Computed values

According to SevenNet-l3i5 (machine-learned potential), a Bi_Sn center in Sn2K2O3 (space group I213, #199) (1 in 8) has a substitution energy of 1.23 eV.

According to PET-MAD-S 1.6 (machine-learned potential), a Pd_Cu center in CdCu2Zr (space group Fm-3m, #225) (1 in 16) has a substitution energy of -0.75 eV.

According to PET-OMat-S+D3(BJ) (machine-learned potential), a Ce_In center in corundum-type indium sesquioxide (1 in 12) has a substitution energy of -4.23 eV.

According to DFT (r2SCAN), I substituting for Se (site 2 of 3) in Nb2W2S5Se3 (space group P3m1) (1 in 9) (remark: doubtful: it includes the strain energy of another functional's geometry) has a substitution energy of 0.37 eV.

At the DFT (PBE) level, Ge substituting for Al (next to 9 Al and 3 Ti) in TiMoAl10 (space group R-3) (1 in 40) shows a substitution energy of 0.24 eV.

According to DFT (r2SCAN), a Ga_Al center (site 2 of 4) in Al8As7Sb (space group C2, #5) (1 in 16) has a substitution energy of 0.30 eV.

According to DFT-LDA, a S_N center (site 2 of 2) in β-silicon nitride (1 in 16) (remark: doubtful: it includes the strain energy of another functional's geometry) has a substitution energy of 5.51 eV.

At the DFT (PBEsol) level, a Co_W center in Al5CuMoW (space group P4/mmm, #123) (1 in 4) shows a substitution energy of -0.16 eV.

According to DFT (PBEsol), a Ge_Ga center in AlGaIn2O6 (space group P-6m2, #187) (1 in 4) has a substitution energy of 1.61 eV.

According to SevenNet-l3i5 (machine-learned potential), a Mn_Zn center in ZnCd2Te3 (space group I-4m2, #119) (1 in 5) has a substitution energy of 0.61 eV.

At the SevenNet-l3i5 (machine-learned potential) level, an As_Se center in B3 beryllium selenide (1 in 27) shows a substitution energy of 1.56 eV.

At the DFT (PBE) level, La substituting for Sr (10-fold site) in Sr4As2O (space group I4/mmm) (1 in 20) (remark: doubtful: it includes the strain energy of another functional's geometry) shows a substitution energy of 0.41 eV.